| Formula | Symmetry | System | experiment | Method | Remark | Result |
|---|---|---|---|---|---|---|
| Ag2P | P6/mmm, No. 191 | - | - | PBE | - | volume per atom 17.8 Å3/atom |
| CdCoSi2As2 | R3m, No. 160 | - | - | PBEsol | - | N(E) within ~0.2 eV of EF 0.555 states/eV per atom |
| PbCsClI2 | P4/mmm, No. 123 | - | - | PBE | - | conduction-band effective mass 0.19 m0 |
| W3Nb3C5 | Cm, No. 8 | - | - | PET-OMat-S (machine-learned potential) | - | E_form -0.22 eV/atom |
| Ni2Pt3IrFe2 | Pmmm, No. 47 | - | - | PET-OMat-S (machine-learned potential) | - | bulk modulus K 140 GPa |
| strontium cerium oxide | P3m1, No. 156 | ε_biax = -3% in the (0001) plane | - | r2SCAN | doubtful | orientationally averaged effective hole mass (harmonic average) 3.521 m0 |
| rock-salt LaP | Fm-3m | +2.4% biaxial strain in the (001) plane | - | PBEsol | without LO-TO splitting | highest-frequency Γ mode without LO–TO splitting 195 cm⁻¹ |
| cesium hexabromostannate(IV) | Fm-3m, No. 225 | - | - | r2SCAN+SOC | - | lowest optical phonon frequency at Γ (imaginary shown as negative) 33.03 cm⁻¹ |
| Al8Cu2NiTi | P422, No. 89 | ε_biax = -2.4% in the (110) plane | - | SevenNet-l3i5 (machine-learned potential) | - | E(ε) − E(0) 5.783 meV/atom; mean in-plane normal stress in the tension-positive convention -2.541 GPa |
| MgZnO2 | Ima2 | - | - | PBE | - | E_form -2.04 eV/atom |
| HgZn2Te3 | I-4m2, No. 119 | - | - | revPBE | - | conduction-band effective mass 0.05 m0 |
| antifluorite dimagnesium stannide | - | - | band gap = 0.33 eV (antifluorite, 0 K) | vdW-DF2 | - | calculated band-gap energy 0.00 eV |